Computed values

[r2SCAN on HSE06 geometries] wurtzite GaN [P63mc], Fe on Ga's site next to Li on Ga's site, charge 0, spin 5/2, about C1 symmetry, nucleus: Ga with 4 N at 1.93 to 1.95 Å, 4.51 Å from the atom with the most spin (remark: the ground state is unsure; may be spin-contaminated): quadrupole coupling eQVzz/h of ⁶⁹Ga = 12.2 MHz, net spin on the atom (in its Voronoi cell) = -0.006 electrons
[DD-PBE0 on HSE06 geometries] β-Ga2O3 [C2/m], Mn on Ga's site, charge -1, spin 5/2, on the Ga site with 6 O at a mean 2.00 Å, about Cs symmetry, nucleus: Ga with 6 O at 1.89 to 2.10 Å, 3.05 Å from the atom with the most spin, mean of 2 alike: quadrupole coupling eQVzz/h of ⁶⁹Ga = -7.29 MHz, net spin on the atom (in its Voronoi cell) = 0.002 electrons